Task: estimate the r2SCAN with spin-orbit coupling result for K8Tl3Ta2O6F9 (I4mm).
Answer: energy gap from the r2SCAN meta-GGA with spin-orbit interaction 2.08 eV

Task: estimate the DFT-r2SCAN result for Y16CuSi11 (P-4).
Answer: G 41 GPa and Young's modulus (Y) 103 GPa

Task: estimate the DFT-r2SCAN result for TaNbC (Pnma).
Answer: ΔE_f -0.66 eV atom⁻¹

Q: What does DFT-r2SCAN give for YSc3O6 (Ia-3)?
A: The D_calc is 4.21 g cm⁻³, the E_compound − E_competing phases is 33 meV atom⁻¹ and the E_coh per atom is 7.15 eV atom⁻¹.

Q: What does DFT-r2SCAN give for CoS (R3m)?
A: The D_calc is 5.74 g cm⁻³, the E_compound − E_competing phases is 142 meV atom⁻¹, the E_coh per atom is 4.21 eV atom⁻¹ and the total DOS at the Fermi energy is 0.36 per eV per atom.
As measured, CoS (P63/mmc) has a density of 5.45 g/cm³ (sulfur-rich CoS1+x, x = 0.04-0.13) and a cohesive energy of 805 kJ/mol (heats of formation).

Q: What does r2SCAN+rVV10 give for BaPb4Bi5Cu5O10Se5 (P4/n)?
A: The D_calc is 8.71 g cm⁻³ and the E_coh per atom is 4.02 eV atom⁻¹.

Task: estimate the DFT-r2SCAN result for KLaSiO4 (P21/c).
Answer: ΔE_f -3.20 eV atom⁻¹

Task: estimate the DFT-r2SCAN result for TlVO3 (P21/m).
Answer: bulk elastic modulus 27 GPa

Task: estimate the r2SCAN+rVV10 result for ordered SnTe0.5Se0.5 (Pmc21).
Answer: ΔE_f -0.36 eV atom⁻¹

Task: estimate the DFT-r2SCAN result for SrCaO(O2) (P4/nmm).
Answer: ΔE_f -2.50 eV atom⁻¹

Q: What does DFT-HSE06 give for Ti2GeO6 (P42/mnm)?
A: The computed E_g^dir is 2.98 eV.

Q: What does DFT-r2SCAN give for the Ni5Zn6Ga2 (110) surface (I-43m)?
A: The r2SCAN molecular adsorption energy of H2O is -0.41 eV.

Task: estimate the DFT-r2SCAN result for the Hf2TaW3 (20-25) surface (R-3m).
Answer: work function φ 3.66 eV

Q: What does r2SCAN+U give for ordered W0.5Mo0.5O3 (Pmn21)?
A: The ΔE_f is -2.05 eV atom⁻¹.

Q: What does DFT-HSE06 give for InGa5S6 (Cm)?
A: The computed E_g^dir is 2.58 eV and the computed band gap including spin-orbit coupling is 2.58 eV.

Task: estimate the DFT-HSE06 result for Li2MgSiTe4 (I-4).
Answer: computed bandgap 2.54 eV

Task: estimate the DFT-PBEsol result for Y3Al (Pm-3m).
Answer: D_calc 4.66 g cm⁻³, E_compound − E_competing phases 35 meV atom⁻¹ and total DOS at the Fermi energy 1.26 per eV per atom

Q: What does DFT-r2SCAN give for the CuNiO2 (001) surface (I41/amd)?
A: The surface energy is 0.62 J/m².

Task: estimate the DFT-HSE06 result for Bi4Sb3Br21 (R-3).
Answer: computed E_g^dir 3.21 eV and computed band gap including spin-orbit coupling 2.46 eV

Q: What does DFT-r2SCAN give for Zr3CN2 (P63/mmc)?
A: The ΔE_f is -1.65 eV atom⁻¹.

Task: estimate the DFT-HSE06 result for Zn75In4Cr25N104 (P1).
Answer: computed bandgap 1.54 eV

Q: What does r2SCAN+D4 give for the ErCl2 (0001) surface (P63/mmc) (remark: 4f levels left out)?
A: The VBM depth below vacuum is 4.47 eV.

Q: What does r2SCAN+U give for Ba4Ni3Cr(P2O7)4 (P1)?
A: The mean atomic volume is 13.7 Å³ per atom.

Q: What does HSEsol give for In16GeTe7S16 (Cmm2)?
A: The computed band gap including spin-orbit coupling is 1.41 eV, the D_calc is 4.47 g cm⁻³ and the E_compound − E_competing phases is 75 meV atom⁻¹.